First-principles data

compound; system; method; remark; result
α-cristobalite SiO2(101) with single silanols (one OH per surface Si) at 4.9 per nm²; reaction O-H* + SiH(NMe2)3 → O-SiH(NMe2)2* + HNMe2 (first ligand exchange), cell cross-section 1.63 nm² parallel to the surface; r2SCAN+rVV10; this method missed its lab check on barriers; "barrier height referenced to the adsorbed state 0.43 eV; relative energy of the transition state (zero = separated reactants) -0.54 eV; reverse barrier height with respect to the products in their adsorbed state 0.98 eV; overall kinetic barrier for reaction and desorption (largest cumulative climb between any state and a later one) 0.43 eV"
H-passivated Si(100)-2×1 with each dimer atom bonded to one H; reaction Si-H* + HfCl4 → Si-HfCl3* + HCl, cell footprint 1.18 nm²; rev-vdW-DF2//r2SCAN+rVV10; r2SCAN+rVV10 missed its lab check on barriers; "surface reaction barrier starting from the adsorbed state 1.64 eV; ΔE_TS (vs. separated reactants) 1.22 eV"